Calculated properties

r2SCAN meta-GGA predicts that a neutral vacancy on the Nb sublattice (v_Nb) (site 1 of 5) in Nb14VSn (space group P4/mmm, no. 123) (simulation box of 32 atoms) has a mean outward shift of the defect site's first shell of neighbours of -0.093 Å and a largest shift of a host atom of 0.113 Å. r2SCAN+SOC gives the (110) surface of YAlC (space group Cmcm) (13.0 Å film) (remark: doubtful: it includes the strain energy of another functional's geometry) a surface energy of 2.17 J/m². PET-OMat-S (machine-learned potential) gives CrIr5 (space group P4/mmm, no. 123) a formation energy of -0.07 eV per atom. r2SCAN meta-GGA gives Ta2NbWRu2 (space group Cmmm) a calculated band gap of 0.00 eV. SevenNet-0 (machine-learned potential) gives Ru2CoCuAl2 (space group P4/mmm, no. 123) a shear modulus (Hill average) of 53.86 GPa, a Young's modulus (Hill average) of 149.0 GPa, an elastic constant C11 of 235.4 GPa, an elastic constant C12 of 185.4 GPa, an elastic constant C13 of 203.7 GPa and an elastic constant C33 of 277.3 GPa. DFT-LDA predicts that a (010) slab of Ag2In (space group Pnma, no. 62) (6.3 Å thick film) has a work function of 4.37 eV. r2SCAN meta-GGA predicts that a neutral B interstitial defect (B_i) in MgAgSn (space group I4/mmm, no. 139) (simulation box of 30 atoms) has a density of states within about 0.4 eV of the Fermi level of 0.343 states/eV per atom. r2SCAN meta-GGA predicts that Ir on the Al site (Ir_Al) in β-nickel monoaluminide (substitution level 1/16) has a substitution energy of 1.29 eV. PET-OMat-S (machine-learned potential) predicts that FeCo5Ni6 (space group Immm, no. 71) has a shear modulus (Hill average) of 91.10 GPa, a Young's modulus (Hill average) of 236.0 GPa, a highest zone-centre vibration of the computed cell of 267.1 cm⁻¹, a Poisson's ratio (Hill average) of 0.295, a longitudinal speed of sound in a polycrystal of 5.927 km/s and a transverse speed of sound in a polycrystal of 3.195 km/s. DFT (PBEsol) gives a (10-10) slab of V4In2CN (space group P-3m1, no. 164) (10.3 Å thick film) a magnetic moment of 0.10 μB per atom. vdW-DF-cx gives a (010) slab of Ag4SiSe4 (space group Cm, no. 8) (8.8 Å thick film) an electron affinity of 5.21 eV. r2SCAN+SOC predicts that a (100) slab of Tl2ZnSiTe4 (space group I-42m, no. 121) (4.2 Å thick film) (remark: doubtful: it includes the strain energy of another functional's geometry) has a surface energy of 0.22 J/m². GAM gives CdHgZn2TeSe3 (space group Pm, no. 6) a shear modulus (Hill average) of 15.32 GPa, a Young's modulus (Hill average) of 40.26 GPa, a highest zone-centre vibration of the computed cell of 163.8 cm⁻¹, an energy of mixing from CdHgZn2Te4 and CdHgZn2Se4 in the Pm structure of 21.23 meV/atom, a Poisson's ratio (Hill average) of 0.314 and a longitudinal speed of sound in a polycrystal of 3.185 km/s. DFT (PBEsol) gives a neutral Ge antisite on the Pd site (Ge_Pd) (next to 2 Ge and 10 Pd) in Pd8Ge (space group I4/mmm, no. 139) (27-atom simulation cell, Pd-rich chemical potentials) a formation energy of 0.19 eV. r2SCAN meta-GGA predicts that a neutral vacancy on the Si sublattice (V_Si) in Y2TiNbSi2 (space group P-4m2, no. 115) (simulation box of 24 atoms) has a mean outward shift of the defect site's first shell of neighbours of 0.011 Å and a largest shift of a host atom of 0.040 Å. r2SCAN meta-GGA predicts that a neutral vacancy on the Ta sublattice (V_Ta) in Hf3Ta2NbC6 (space group P-1, no. 2) (simulation box of 24 atoms) has a mean outward shift of the defect site's first shell of neighbours of 0.086 Å and a largest shift of a host atom of 0.098 Å. HSE06 hybrid DFT predicts that the (100) surface of ScNiAlN (space group P4/nmm) (8.3 Å film) has a work function of 3.57 eV. r2SCAN meta-GGA gives a neutral vacancy on the Hf sublattice (V_Hf) (site 2 of 2) in Hf3ZrNb2N6 (space group P-6m2, no. 187) (48-atom supercell, referenced to the pure elements) a formation energy of 3.27 eV. DFT-LDA gives a (100) slab of SrAu4ZnIn (space group I-4m2, no. 119) (10.6 Å thick film) (remark: doubtful) a density of states within about 0.2 eV of the Fermi level of 0.281 states/eV per atom. PET-OMAD-S (machine-learned potential) predicts that Hf6AlN (space group R-3, no. 148) (remark: without LO-TO splitting) has a highest zone-center phonon of 535 cm⁻¹. SG4 gives a (110) slab of CaMgGa2 (space group Fm-3m, no. 225) (12.2 Å thick film) a work function of 3.48 eV. HSE06 hybrid DFT gives a neutral Ni-on-In antisite (11-fold site) in Sc3Ni2In4 (space group P-6) (27-atom cell, from the pure elements) (remark: doubtful: it includes the strain energy of another functional's geometry) a formation energy of 0.25 eV. SCAN gives Bi on the Ge site (Bi_Ge) in La4Ge3 (space group I-43d, no. 220) (substitution level 1/12) (remark: doubtful: it includes the strain energy of another functional's geometry) a substitution energy of -0.29 eV. r2SCAN+D3(BJ) predicts that InGeTe (space group R-3m, no. 166) has a lattice constant a of 4.200 Å and a lattice constant c of 36.77 Å.